Simulation summary

Compound; System; Method; Remark; ΔG_PC relative to isolated reactants (T = 25 °C) [kJ mol⁻¹]
aqueous-phase HF2⁻ attack cleaving the Si–O linkage of a Si(OH)3-OAs(OH)2 cluster representing arsenic-doped oxide; explicit solvation by 3 further H2O, 1 mol dm⁻³ etchant, by an associative mechanism; r2SCAN-D4/SMD//B3LYP-D4; this method missed its lab check; -16.3